Simulation summary

At the DFT-r2SCAN level, an In atom (bonded to 6 O; 3.60 Å from the defect) at interstitial H (charge -1; as H on metal; nearest metals In at 1.8 Å, In at 1.9 Å, In at 2.1 Å, Zn at 3.1 Å and In at 3.4 Å) in In-Zn-O in the amorphous phase (In:Zn at. ratio 5:1) (remark: not checked against measurements; a learned potential made the glass; the structure isn't a minimum in HSE06; usually not the lowest form at this charge; without the cell's charged background, about 0.2 eV higher per unit of positive charge; with the core hole its sign may differ) shows an In 1s binding energy shift in the initial-state approximation, relative to the In mean in the pristine film of -0.60 eV and an initial-state In 1s core-level binding energy shift relative to the same atom in the defect-free structure of -0.10 eV.
According to DFT-r2SCAN, an In atom (bonded to 5 O; 2.72 Å from the defect) at interstitial H (charge +1; as a hydroxyl; nearest metals Ga at 2.4 Å, In at 2.6 Å, In at 2.7 Å, Zn at 2.8 Å and In at 3.0 Å) in a-InGaZnO (In:Ga:Zn = 3:1:1) (remark: not checked against measurements; a learned potential made the glass; without the cell's charged background, about 0.2 eV higher per unit of positive charge; with the core hole its sign may differ) has an In 1s binding energy shift in the initial-state approximation, relative to the In mean in the pristine film of 0.53 eV and an initial-state In 1s core-level binding energy shift relative to the same atom in the defect-free structure of 0.21 eV.
According to DFT-r2SCAN, an In atom (with a share of the trapped electrons; neighbours O at 2.09, 2.11 and 2.15 Å; nearest metal In at 2.85 Å; 3.78 Å from the defect) at interstitial H (charge -1; as a hydroxyl; nearest metals Ga at 2.4 Å, In at 2.7 Å, In at 2.7 Å, In at 2.9 Å and In at 3.1 Å) in a-InGaZnO (In:Ga:Zn = 4:1:1) (remark: not checked against measurements; a learned potential made the glass; metals trap two of the electrons, and in HSE06 such forms are almost never as stable as charge +1; includes a lasting rearrangement of the glass; without the cell's charged background, about 0.2 eV higher per unit of positive charge; with the core hole its sign may differ) has an In 1s binding energy shift in the initial-state approximation, relative to the In mean in the pristine film of 0.93 eV and an initial-state In 1s core-level binding energy shift relative to the same atom in the defect-free structure of 0.53 eV.
According to DFT-r2SCAN, an In atom (with a share of the trapped electrons; neighbours O at 2.13, 2.27, 2.28, 2.34 and 2.43 Å; nearest metal In at 2.88 Å; 1.66 Å from the defect) at an O vacancy (charge 0; the missing O was bonded to 3 In; nearest metals In at 1.3 Å, In at 1.7 Å, In at 3.4 Å, Zn at 3.5 Å and In at 3.5 Å) in In-Zn-O in the amorphous phase (In:Zn at. ratio 2:1) (remark: not checked against measurements; a learned potential made the glass; the structure isn't a minimum in HSE06; it may ionize in a larger cell; includes a lasting rearrangement of the glass; with the core hole its sign may differ) has an In 1s binding energy shift in the initial-state approximation, relative to the In mean in the pristine film of 0.04 eV and an initial-state In 1s core-level binding energy shift relative to the same atom in the defect-free structure of 0.12 eV.
At the DFT-r2SCAN level, an In atom (bonded to 5 O; 3.19 Å from the defect) at interstitial H (charge -1; as a hydroxyl; nearest metals In at 2.2 Å, Zn at 2.3 Å, Zn at 2.3 Å, Zn at 2.5 Å and Zn at 2.8 Å) in amorphous In-Zn oxide (In:Zn = 1:1) (remark: not checked against measurements; a learned potential made the glass; it may ionize in a larger cell; metals trap two of the electrons, and in HSE06 such forms are almost never as stable as charge +1; without the cell's charged background, about 0.2 eV higher per unit of positive charge; with the core hole its sign may differ) shows an In 1s binding energy shift in the initial-state approximation, relative to the In mean in the pristine film of 0.09 eV and an initial-state In 1s core-level binding energy shift relative to the same atom in the defect-free structure of 0.01 eV.
According to DFT-r2SCAN, an In atom (bonded to 5 O; 3.91 Å from the defect) at interstitial H (charge -1; as H on metal; nearest metals Ga at 1.6 Å, Zn at 1.8 Å, Ga at 2.9 Å, Ga at 3.2 Å and In at 3.4 Å) in a-InGaZnO (In:Ga:Zn = 3:2:1) (remark: not checked against measurements; a learned potential made the glass; usually not the lowest form at this charge; without the cell's charged background, about 0.2 eV higher per unit of positive charge; with the core hole its sign may differ) has an In 1s binding energy shift in the initial-state approximation, relative to the In mean in the pristine film of 0.00 eV and an initial-state In 1s core-level binding energy shift relative to the same atom in the defect-free structure of 0.01 eV.
At the DFT-r2SCAN level, an In atom (bonded to 5 O; to 6 O without the defect; 3.86 Å from the defect) at interstitial H (charge -1; as a hydroxyl; nearest metals Zn at 2.4 Å, Zn at 2.5 Å, In at 2.9 Å, Zn at 3.0 Å and In at 3.1 Å) in In-Zn-O in the amorphous phase (In:Zn at. ratio 1:2) (remark: not checked against measurements; a learned potential made the glass; it may ionize in a larger cell; metals trap two of the electrons, and in HSE06 such forms are almost never as stable as charge +1; includes a lasting rearrangement of the glass; without the cell's charged background, about 0.2 eV higher per unit of positive charge; with the core hole its sign may differ) shows an In 1s binding energy shift in the initial-state approximation, relative to the In mean in the pristine film of -0.26 eV and an initial-state In 1s core-level binding energy shift relative to the same atom in the defect-free structure of -0.13 eV.
At the DFT-r2SCAN level, an In atom (neighbours O at 2.11, 2.14, 2.18 and 2.27 Å; H at 1.76 Å; nearest metal Zn at 2.91 Å; 1.76 Å from the defect) at an O vacancy holding two H (charge 0; as two H on metals; the missing O was bonded to 2 In and 2 Zn; nearest metals In at 2.0 Å, Zn at 2.0 Å, Zn at 2.2 Å, In at 2.7 Å and Ga at 3.3 Å) in amorphous InGaZnO4 (cooled at 3 K/ps) (remark: not checked against measurements; a learned potential made the glass; with the core hole its sign may differ) shows an In 1s binding energy shift in the initial-state approximation, relative to the In mean in the pristine film of 0.07 eV and an initial-state In 1s core-level binding energy shift relative to the same atom in the defect-free structure of 0.10 eV.
At the DFT-r2SCAN level, an In atom (neighbours O at 2.13, 2.17, 2.27 and 2.34 Å; H at 1.84 and 1.87 Å; nearest metal In at 2.96 Å; 1.81 Å from the defect) at an O vacancy holding two H (charge 0; as two H on metals; the missing O was bonded to 2 In and 1 Ga; nearest metals In at 1.8 Å, In at 2.1 Å, Ga at 2.9 Å, In at 3.2 Å and In at 3.5 Å) in amorphous In-Ga-Zn oxide (In:Ga:Zn = 10:1:1) (remark: not checked against measurements; a learned potential made the glass; with the core hole its sign may differ) shows an In 1s binding energy shift in the initial-state approximation, relative to the In mean in the pristine film of 0.37 eV and an initial-state In 1s core-level binding energy shift relative to the same atom in the defect-free structure of 0.50 eV.
According to DFT-r2SCAN, an In atom (bonded to 6 O; 3.82 Å from the defect) at interstitial H (charge +1; as a hydroxyl; nearest metals In at 2.7 Å, In at 2.7 Å, In at 2.7 Å, In at 3.2 Å and In at 3.8 Å) in am-In2O3 (remark: not checked against measurements; a learned potential made the glass; the structure isn't a minimum in HSE06; without the cell's charged background, about 0.2 eV higher per unit of positive charge; with the core hole its sign may differ) has an In 1s binding energy shift in the initial-state approximation, relative to the In mean in the pristine film of -0.54 eV and an initial-state In 1s core-level binding energy shift relative to the same atom in the defect-free structure of 0.03 eV.
According to DFT-r2SCAN, an In atom (bonded to 5 O; 3.97 Å from the defect) at interstitial H (charge +1; as a hydroxyl; nearest metals Ga at 2.4 Å, Ga at 2.5 Å, Ga at 2.6 Å, In at 2.8 Å and Zn at 2.8 Å) in a-InGaZnO (In:Ga:Zn = 2:3:1) (remark: not checked against measurements; a learned potential made the glass; without the cell's charged background, about 0.2 eV higher per unit of positive charge; with the core hole its sign may differ) has an In 1s binding energy shift in the initial-state approximation, relative to the In mean in the pristine film of -0.08 eV and an initial-state In 1s core-level binding energy shift relative to the same atom in the defect-free structure of -0.04 eV.
According to DFT-r2SCAN, an In atom (bonded to 5 O and 1 H; to 6 O without the defect; 1.94 Å from the defect) at an O vacancy holding one H (charge +1; as H on metal; the missing O was bonded to 1 In and 2 Ga; nearest metals Ga at 1.7 Å, In at 2.0 Å, Ga at 2.6 Å, Ga at 3.3 Å and In at 3.4 Å) in amorphous In-Ga oxide (In:Ga = 1:2) (remark: not checked against measurements; a learned potential made the glass; without the cell's charged background, about 0.2 eV higher per unit of positive charge; with the core hole its sign may differ) has an In 1s binding energy shift in the initial-state approximation, relative to the In mean in the pristine film of 0.70 eV and an initial-state In 1s core-level binding energy shift relative to the same atom in the defect-free structure of 0.52 eV.
At the DFT-r2SCAN level, an In atom (bonded to 5 O; 3.82 Å from the defect) at an O vacancy holding one H (charge -1; as H on metal; the missing O was bonded to 2 In and 1 Ga; nearest metals In at 1.9 Å, In at 2.0 Å, Ga at 2.8 Å, In at 3.4 Å and In at 3.4 Å) in In-Ga-O in the amorphous phase (In:Ga at. ratio 2:1) (remark: not checked against measurements; a learned potential made the glass; it may ionize in a larger cell; metals trap two of the electrons, and in HSE06 such forms are almost never as stable as charge +1; includes a lasting rearrangement of the glass; without the cell's charged background, about 0.2 eV higher per unit of positive charge; with the core hole its sign may differ) shows an In 1s binding energy shift in the initial-state approximation, relative to the In mean in the pristine film of -0.40 eV and an initial-state In 1s core-level binding energy shift relative to the same atom in the defect-free structure of -0.48 eV.
According to DFT-r2SCAN, an In atom (bonded to 4 O and 1 H; to 5 O without the defect; 1.91 Å from the defect) at an O vacancy holding one H (charge +1; as H on metal; the missing O was bonded to 3 In and 1 Ga; nearest metals In at 2.0 Å, In at 2.1 Å, Ga at 2.1 Å, In at 2.7 Å and Ga at 3.7 Å) in amorphous In-Ga oxide (In:Ga = 3:1) (remark: not checked against measurements; a learned potential made the glass; without the cell's charged background, about 0.2 eV higher per unit of positive charge; with the core hole its sign may differ) has an In 1s binding energy shift in the initial-state approximation, relative to the In mean in the pristine film of 0.29 eV and an initial-state In 1s core-level binding energy shift relative to the same atom in the defect-free structure of 0.33 eV.
At the DFT-r2SCAN level, an In atom (bonded to 5 O; 3.95 Å from the defect) at interstitial H (charge -1; as H on metal; nearest metals Ga at 1.5 Å, Ga at 2.6 Å, Ga at 2.9 Å, In at 2.9 Å and Ga at 3.0 Å) in In-Ga-O in the amorphous phase (In:Ga at. ratio 1:1) (remark: not checked against measurements; a learned potential made the glass; usually not the lowest form at this charge; includes a lasting rearrangement of the glass; without the cell's charged background, about 0.2 eV higher per unit of positive charge; with the core hole its sign may differ) shows an In 1s binding energy shift in the initial-state approximation, relative to the In mean in the pristine film of -0.18 eV and an initial-state In 1s core-level binding energy shift relative to the same atom in the defect-free structure of -0.01 eV.